Task: estimate the r²SCAN result for Zr2OsPtSb2 in I-42d.
Answer: absolute value of eQV_zz/h at the antimony nucleus 106 MHz and frequency of the uppermost Sb NQR line 28.9 MHz